Computed values

With r2SCAN, we obtain for CaRuB (P4/nmm) a lattice constant a of 3.988 Å and a lattice constant c of 8.058 Å. With r2SCAN, we obtain for P replacing N (P_N) (site 3 of 4) in Ta2Nb5N7 (P-6m2) (P doping level: 14.3%) a lattice constant a of 2.989 Å, a lattice constant c of 20.78 Å, a mean distance from the doped site to its 6 nearest neighbours of 2.475 Å and a change in volume per atom of 5.947 %. With r2SCAN, we obtain for A15 Nb3In a lattice constant a of 5.309 Å. As measured, it has a = 5.303 Å (A15, high-pressure phase). With r2SCAN, we obtain for InGaAlSb3 (Pm) a lattice constant a of 7.701 Å, a lattice constant b of 4.447 Å and a lattice constant c of 10.90 Å. With r2SCAN, we obtain for Ag replacing Ru (Ag_Ru) (next to 6 Sc and 2 Sn) in Sc2Ru3Sn (P-3m1) (1/18 substitution) a lattice constant a of 4.562 Å, a lattice constant c of 5.451 Å, a mean distance from the doped site to its 8 nearest neighbours of 2.858 Å and a change in volume per atom of 0.864 %. Calculations on TaW3S5Se3 (Cm) with r²SCAN+D3(BJ) yield a lattice constant a of 25.72 Å, a lattice constant b of 3.258 Å and a lattice constant c of 5.643 Å. With r2SCAN, we obtain for V substituting for Ga in zinc-blende GaSb (F-43m) (1 in 16) a lattice constant a of 6.142 Å, a mean distance from the doped site to its 4 nearest neighbours of 2.674 Å and a change in volume per atom of 0.360 %. With r2SCAN, we obtain for Ag replacing Au (Ag_Au) in BaAu4Bi (F-43m) (1/16 substitution) a lattice constant a of 8.218 Å, a mean distance from the doped site to its 6 nearest neighbours of 2.878 Å and a change in volume per atom of 0.173 %. With r2SCAN, we obtain for GaAl5Sb6 (R3) a lattice constant a of 7.532 Å and a lattice constant c of 21.51 Å. With r2SCAN, we obtain for Cu replacing Zn (Cu_Zn) (site 2 of 2) in Zn2SnGeP4 (I-4) (Cu doping level: 10%) a lattice constant a of 5.537 Å, a lattice constant c of 11.00 Å, a mean distance from the doped site to its 4 nearest neighbours of 2.293 Å and a change in volume per atom of -0.757 %. Calculations on Sb substituting for Si in NbNi9Si2 (P4/mmm) (1 in 8) with r2SCAN yield a lattice constant a of 3.563 Å, a lattice constant c of 10.54 Å, a mean distance from the doped site to its 12 nearest neighbours of 2.571 Å and a change in volume per atom of 1.703 %. Calculations on Sn substituting for Bi in Cs2LiBi (Cmcm) (1 in 8) with r2SCAN yield a lattice constant a of 11.84 Å, a lattice constant b of 9.067 Å, a lattice constant c of 6.897 Å, a mean distance from the doped site to its 2 nearest neighbours of 2.793 Å and a change in volume per atom of 0.353 %.